DFT results

Formula  Space group  System  Method  Remark  Result
BN  Fmm2  -  the RPA on parting layers (on PBEsol's orbitals, with r2SCAN+D4's spacing and relaxation)  -  exfoliation energy by the RPA 15.8 meV/Å²
zirconium rhenium oxide (Zr15ReO32)  No. 1  -  DFT-r2SCAN  the magnetic order is undecided  largest atomic moment 1.41 μB; magnetisation 0.06 T; lead of parallel spins over the best other order -1 meV per magnetic atom
intermetallic Ti6InBi  No. 200  -  DFT-r2SCAN  -  density 6.77 g/cm³; energy above competing phases -3 meV/atom; cohesive energy 4.28 eV/atom; states at Fermi level 0.68 per eV per atom
defect chalcopyrite Al2HgSe4 (1 0 2)  -  -  r2SCAN+rVV10  -  surface energy 0.65 J/m²
nickel osmium antimonide (NiOsSb6)  No. 12  -  DFT-PBEsol  -  energy of formation -0.11 eV per atom
lead(IV) sulfide  No. 140  palladium interstitial defect  the study of a defect (r2SCAN, against HSE06's band edges)  -  defect's formation energy in mid-gap, under the growth that favours it 1.85 eV; interstitial's formation energy in mid-gap, from its element 0.82 eV
yttrium silicide (Y8Si11)  No. 44  -  DFT-PBEsol  -  density 4.50 g/cm³; energy above competing phases -1 meV/atom; states at Fermi level 0.42 per eV per atom
SmAgO2  R-3m  -  DFT-HSE06  without spin-orbit coupling  least vertical distance from the electrons' band to the next, near its edge, in HSE06, up to 5 eV 2.95 eV
scheelite-type europium(II) molybdate  -  -  r2SCANh  -  largest atomic moment 6.71 μB; magnetisation 0.96 T; lead of parallel spins over the best other order 4 meV per magnetic atom
NaH2As3O9  No. 2  -  r2SCAN+rVV10  -  depth of the self-trapped hole's level 2.87 eV; hole self-trapping energy 1.384 eV
magnesium indium oxide (1 1 0)  No. 74  -  DFT-r2SCAN  -  semilocal electron affinity 4.20 eV; semilocal ionisation energy 6.22 eV
BaPbO3  Imma  (101) surface  r2SCAN+rVV10  from the mean of two faces 1.6 eV apart; about 1.6 eV more on a face of like energy  semilocal electron affinity 4.66 eV; semilocal ionisation energy 4.96 eV
barium manganese oxide (Ba2MnO3)  No. 15  -  DFT-r2SCAN  -  shear modulus 40 GPa; Young's modulus 103 GPa
Ta5Ge3  I4/mcm  (213) surface  RPBE  -  adsorption energy of O by RPBE -2.43 eV; adsorption energy of CO by RPBE -2.21 eV; adsorption energy of O less that of CO by RPBE -0.22 eV
alpha-molybdenum trioxide  No. 62  carbon interstitial defect  the study of a defect in HSE06 (with r2SCAN+rVV10's lattice and size correction)  -  defect's donor level by HSE06, below the conduction-band bottom 0.71 eV; defect's deepest level by HSE06, from the nearer band edge 1.63 eV
calcium hafnium antimonide (CaHfSb2)  No. 166  -  DFT-PBEsol  -  energy of formation -0.76 eV per atom